{"compound": "Cu2CdGeS2Se2", "space_group": "Fmm2, no. 42", "method": "HSE06", "longest S bond length in the first coordination shell [Å]": 2.579}
{"compound": "Ba3RaPd2O6", "space_group": "C2, no. 5", "method": "r2SCAN", "volume [Å3/atom]": 17.9}
{"compound": "TiZrCrRu", "space_group": "P4mm", "method": "r2SCAN", "remark": "without LO-TO splitting", "highest phonon wavenumber at q = 0 (without LO–TO splitting) [cm-1]": 285}
{"compound": "AlVO4", "space_group": "F-43m", "system": "-2% biaxial strain in the (001) plane", "method": "PBEsol", "remark": "without LO-TO splitting", "highest phonon wavenumber at q = 0 (without LO–TO splitting) [cm-1]": 1030}
{"compound": "ZrMoNbN3", "space_group": "P3m1, no. 156", "method": "optB88-vdW", "N(E) within ~0.2 eV of E_F [states/eV per atom]": 0.520}
{"compound": "Ba2Cd2As2O", "space_group": "I4/mmm, no. 139", "method": "r2SCAN", "computed band gap E_g [eV]": 0.00}
{"compound": "Na3AsSe4", "space_group": "I-43m", "system": "on the lattice of Na3PSe4", "method": "mBJ", "computed band gap E_g [eV]": 1.50}
{"compound": "ZrTiSn", "space_group": "P4/nmm, no. 129", "method": "PBEsol", "remark": "without LO-TO splitting", "highest phonon wavenumber at q = 0 (without LO–TO splitting) [cm-1]": 282}
{"compound": "Ag2CdGeS2Te2", "space_group": "Fmm2, no. 42", "method": "LDA", "Debye temperature Θ_D from the average sound velocity [K]": 183.2}
{"compound": "GeSi3", "space_group": "P2/m, no. 10", "method": "r2SCAN", "volume [Å3/atom]": 20.7}
{"compound": "Ti2PtS4Se2", "space_group": "P3m1, no. 156", "method": "r2SCAN+D3(BJ)", "mass density [g/cm^3]": 5.289, "avg. NN distance r_NN [Å]": 2.440, "a-axis lattice constant [Å]": 3.505, "unit cell dimension c [Å]": 17.03, "average of the 6 shortest interatomic distances from the Ti site [Å]": 2.465}
{"compound": "YTiRuAg", "space_group": "P4mm, no. 99", "method": "r2SCAN+SOC", "volume [Å3/atom]": 18.6}
{"compound": "BaZn2", "space_group": "P6/mmm, no. 191", "method": "PBEsol", "N(E) within ~0.4 eV of E_F [states/eV per atom]": 0.822, "Drude plasma energy ħω_p averaged over directions [eV]": 4.728, "ħω_p,ab [eV]": 4.859, "Drude plasma frequency for light polarized along c [eV]": 4.455, "product of resistivity and electron mean free path, averaged over directions [10⁻¹⁶ Ω m²]": 14.19, "ρλ perpendicular to the c-axis [10⁻¹⁶ Ω m²]": 14.66}
{"compound": "HfScZn2", "space_group": "Fm-3m, no. 225", "system": "lattice fixed to that of HfTiZn2", "method": "PBEsol", "N(E) within ~0.2 eV of E_F [states/eV per atom]": 0.902, "avg. Fermi velocity v_F [10⁵ m/s]": 2.541, "Drude plasma energy ħω_p averaged over directions [eV]": 3.496, "product of resistivity and electron mean free path, averaged over directions [10⁻¹⁶ Ω m²]": 12.49}
{"compound": "wurtzite SiGe", "system": "+2.4% equibiaxial strain in (0001)", "method": "LDA", "computed band gap E_g [eV]": 0.00, "observed": "Si0.5Ge0.5 (alloy, amorphous): optical gap 1.43 eV (film, hydrogenated a-Si,Ge:H, about 50 at.% Ge, magnetron sputtered, Tauc plot)"}
{"compound": "LuCoZn", "space_group": "Imma, no. 74", "method": "PBEsol", "lowest ω_opt(Γ) (< 0 if imaginary) [cm-1]": 68.64}
{"compound": "ZrNb2WP4", "space_group": "Pmm2, no. 25", "method": "r2SCAN", "mass density [g/cm^3]": 7.510, "avg. NN distance r_NN [Å]": 2.532, "a-axis lattice constant [Å]": 3.340, "lattice parameter b [Å]": 3.341, "unit cell dimension c [Å]": 11.59, "average of the 6 shortest interatomic distances from the Zr site [Å]": 2.619}
{"compound": "TaCr7", "space_group": "I4/mmm, no. 139", "method": "PET-OMat-S (machine-learned potential)", "bulk modulus B_0 [GPa]": 213}
{"compound": "titanium monosulfide", "space_group": "P-6m2, no. 187", "system": "[1-100], [0001] shear strain component = +2.25%", "method": "MACE-MPA-0 (machine-learned potential)", "remark": "without LO-TO splitting", "highest phonon wavenumber at q = 0 (without LO–TO splitting) [cm-1]": 305}
{"compound": "BaSiN2", "space_group": "I-42d, no. 122", "system": "+1.6% equibiaxial strain in (110)", "method": "r2SCAN", "perpendicular strain ε_⊥ along the (110) normal [%]": -1.894}
{"compound": "Li3PTe4", "space_group": "I-43m, no. 217", "method": "SevenNet-l3i5 (machine-learned potential)", "E_form [eV atom⁻¹]": -0.52}
{"compound": "CsSnCO3F", "space_group": "P-6m2, no. 187", "method": "r2SCAN", "CBM effective mass [m_e]": 0.59}
{"compound": "RbCl2F", "space_group": "P4/mmm", "method": "SCAN", "CBM effective mass [m_e]": 0.52}
{"compound": "EuMn2Bi2", "space_group": "P-3m1", "method": "r2SCAN", "remark": "not the ground state", "magnetic moment per atom [μB per atom]": 3.34}
{"compound": "Cu2GaSbSe4", "space_group": "I-42m", "method": "r2SCAN", "lowest ω_opt(Γ) (< 0 if imaginary) [cm-1]": 33.32}
{"compound": "Ta3In", "space_group": "Pm-3n", "system": "at 6 GPa", "method": "HSEsol+SOC", "remark": "without LO-TO splitting", "highest phonon wavenumber at q = 0 (without LO–TO splitting) [cm-1]": 227}
{"compound": "AuGaTe2", "space_group": "P1, no. 1", "method": "PBEsol", "Hill shear modulus [GPa]": 13.25, "Hill-averaged Young's modulus [GPa]": 33.48, "polycrystalline Poisson's ratio ν (Hill average)": 0.263, "polycrystalline longitudinal elastic wave velocity v_l [km/s]": 2.303, "isotropic aggregate V_S [km/s]": 1.306, "Debye temperature Θ_D from the average sound velocity [K]": 142.6}
{"compound": "Co2HfGe2", "space_group": "I4/mmm, no. 139", "method": "PBEsol", "volume [Å3/atom]": 14.0}
{"compound": "TiCuZnAl", "space_group": "Pmmm", "method": "vdW-DF-C09", "N(E) within ~0.2 eV of E_F [states/eV per atom]": 0.697, "avg. Fermi velocity v_F [10⁵ m/s]": 3.604}
{"compound": "post-perovskite magnesium metagermanate", "space_group": "Cmcm, no. 63", "method": "r2SCAN", "a-axis lattice constant [Å]": 2.809, "lattice parameter b [Å]": 9.342, "unit cell dimension c [Å]": 6.931, "mass density [g/cm^3]": 5.292, "avg. NN distance r_NN [Å]": 1.929, "shortest center-to-vertex distance in the Ge coordination polyhedron [Å]": 1.899, "observed": "MgGeO3 (ilmenite, R-3): density 4.97 g/cm³"}
{"compound": "Pt2Se3Te", "space_group": "P3m1, no. 156", "system": "at 0.5 GPa", "method": "rVV10", "N(E) within ~0.2 eV of E_F [states/eV per atom]": 0.323}
{"compound": "Ag2CuSn", "space_group": "P4/mmm", "method": "HSE06", "remark": "without LO-TO splitting", "highest phonon wavenumber at q = 0 (without LO–TO splitting) [cm-1]": 154}